Calculated properties

Calculations on LuYTa2O8 (C2) with MACE-MPA-0 (machine-learned potential) yield a wavenumber of the lowest-lying optical phonon at the Brillouin zone centre (negative if imaginary) of 99.29 cm^-1.
With PET-OMat-S (machine-learned potential), we obtain for grattarolaite (Fe3PO7) (R3m) (-2.25% biaxial strain in the (0001) plane, other dimensions held) (remark: not the ground state) a wavenumber of the lowest-lying optical phonon at the Brillouin zone centre (negative if imaginary) of -46.62 cm^-1.
With MACE-MPA-0 (machine-learned potential), we obtain for Na5InGe2 (P21/m) a wavenumber of the lowest-lying optical phonon at the Brillouin zone centre (negative if imaginary) of 38.67 cm^-1.
With PBEsol, we obtain for B2NSb (R3m) a wavenumber of the lowest-lying optical phonon at the Brillouin zone centre (negative if imaginary) of -51.50 cm^-1.
Calculations on ordered Mg0.25Hg0.25Zn0.5O (No. 156) with PET-OMAD-S (machine-learned potential) yield a wavenumber of the lowest-lying optical phonon at the Brillouin zone centre (negative if imaginary) of 25.89 cm^-1.
With rev-vdW-DF2, we obtain for silicon carbide (No. 194) a wavenumber of the lowest-lying optical phonon at the Brillouin zone centre (negative if imaginary) of 33.68 cm^-1.
With PET-MAD-S 1.6 (machine-learned potential), we obtain for Zn6CN2Te (No. 31) a wavenumber of the lowest-lying optical phonon at the Brillouin zone centre (negative if imaginary) of 34.61 cm^-1.
With PBEsol, we obtain for zirconium nitride (No. 194) a wavenumber of the lowest-lying optical phonon at the Brillouin zone centre (negative if imaginary) of 182.3 cm^-1.
With MACE-MPA-0 (machine-learned potential), we obtain for rutile NiF2 (P42/mnm) (-1.6% biaxial strain in the (001) plane) a wavenumber of the lowest-lying optical phonon at the Brillouin zone centre (negative if imaginary) of -44.88 cm^-1.
Calculations on YInAl2N4 (No. 12) with PBEsol yield a wavenumber of the lowest-lying optical phonon at the Brillouin zone centre (negative if imaginary) of 144.0 cm^-1, a ⟨ε∞⟩ of 7.765 and an isotropically averaged refractive index n(λ → ∞) of 2.787.
Calculations on zinc-blende ZnS ([111] axis strained uniaxially by -1%) with Stillinger-Weber (force field) yield a wavenumber of the lowest-lying optical phonon at the Brillouin zone centre (negative if imaginary) of 472.1 cm^-1.
Calculations on SrCaNCl (No. 160) (+3.6% isotropic strain within the (0001) plane) with PBE yield a wavenumber of the lowest-lying optical phonon at the Brillouin zone centre (negative if imaginary) of 99.71 cm^-1 and a ⟨ε∞⟩ of 4.658.
Calculations on TaNb2PO10 (No. 99) with SevenNet-l3i5 (machine-learned potential) yield a wavenumber of the lowest-lying optical phonon at the Brillouin zone centre (negative if imaginary) of -211.2 cm^-1.
Calculations on AlGa2P2As (No. 44) with GFN1-xTB (tight binding) yield a wavenumber of the lowest-lying optical phonon at the Brillouin zone centre (negative if imaginary) of 78.95 cm^-1.
With PBEsol, we obtain for Ge5Si (No. 44) ([100] axis strained uniaxially by -1%) a wavenumber of the lowest-lying optical phonon at the Brillouin zone centre (negative if imaginary) of 74.74 cm^-1.
Calculations on Ti4TaW3C4 (No. 8) with PET-MAD-S 1.6 (machine-learned potential) yield a wavenumber of the lowest-lying optical phonon at the Brillouin zone centre (negative if imaginary) of 129.8 cm^-1.
Calculations on ordered Ga0.625Sc0.375N (No. 156) with PET-OMat-S (machine-learned potential) yield a wavenumber of the lowest-lying optical phonon at the Brillouin zone centre (negative if imaginary) of 45.82 cm^-1.
With PBEsol, we obtain for MgGa2GeN4 (No. 82) (+1.5% isotropic strain within the (110) plane) a wavenumber of the lowest-lying optical phonon at the Brillouin zone centre (negative if imaginary) of 196.3 cm^-1 and a ⟨ε∞⟩ of 5.783.
Calculations on ordered Mg0.75Zn0.25O (No. 65) (-1.2% isotropic strain within the (001) plane) with PBEsol yield a wavenumber of the lowest-lying optical phonon at the Brillouin zone centre (negative if imaginary) of 161.2 cm^-1 and a ⟨ε∞⟩ of 3.562.
Calculations on BeHg3S3Te (No. 25) with MACE-MPA-0 (machine-learned potential) yield a wavenumber of the lowest-lying optical phonon at the Brillouin zone centre (negative if imaginary) of -330.6 cm^-1.
With PET-OMat-S (machine-learned potential), we obtain for Sb4Ga3BN8 (No. 6) a wavenumber of the lowest-lying optical phonon at the Brillouin zone centre (negative if imaginary) of -450.3 cm^-1.
Calculations on a sheet of PbSe with RPBE yield a wavenumber of the lowest-lying optical phonon at the Brillouin zone centre (negative if imaginary) of 20.25 cm^-1.
Calculations on ruthenium (shear strain of +3.38% between the [0001] and [1-100] directions) with PBE yield a wavenumber of the lowest-lying optical phonon at the Brillouin zone centre (negative if imaginary) of 188.6 cm^-1.
Calculations on Ir2ZnB2 (No. 139) (-3.6% isotropic strain within the (001) plane) with revPBE yield a wavenumber of the lowest-lying optical phonon at the Brillouin zone centre (negative if imaginary) of 125.2 cm^-1.
Calculations on ordered ZnS0.6Se0.2Te0.2 (No. 160) with Stillinger-Weber (force field) yield a wavenumber of the lowest-lying optical phonon at the Brillouin zone centre (negative if imaginary) of 44.29 cm^-1.
With MACE-MPA-0 (machine-learned potential), we obtain for SnSe2 (I-42d) (remark: doubtful: it relaxed to a cell whose proportions differ from the given one's by over 8%) a wavenumber of the lowest-lying optical phonon at the Brillouin zone centre (negative if imaginary) of 31.71 cm^-1.
Calculations on boron sulfide (No. 167) with r2SCAN+rVV10 yield a wavenumber of the lowest-lying optical phonon at the Brillouin zone centre (negative if imaginary) of 46.87 cm^-1.
Calculations on Pb2TiTaO6 (P4/mmm) with MACE-MPA-0 (machine-learned potential) yield a wavenumber of the lowest-lying optical phonon at the Brillouin zone centre (negative if imaginary) of -36.26 cm^-1.
With PBEsol, we obtain for ordered KTa0.5Nb0.5O3 (No. 123) a wavenumber of the lowest-lying optical phonon at the Brillouin zone centre (negative if imaginary) of -172.6 cm^-1, a ⟨ε∞⟩ of 6.019 and an isotropically averaged refractive index n(λ → ∞) of 2.453. Experimentally, KTa0.5Nb0.5O3 (alloy) has a refractive index of 2.275 (film, at 488 nm).
With r²SCAN, we obtain for Mn6IrNiN2 (No. 123) a wavenumber of the lowest-lying optical phonon at the Brillouin zone centre (negative if imaginary) of -123.7 cm^-1.
Calculations on Ge2SnN4 (No. 160) with PET-OMAD-S (machine-learned potential) yield a wavenumber of the lowest-lying optical phonon at the Brillouin zone centre (negative if imaginary) of 124.1 cm^-1.
With PBE, we obtain for hcp iron (remark: doubtful) a wavenumber of the lowest-lying optical phonon at the Brillouin zone centre (negative if imaginary) of 234.9 cm^-1.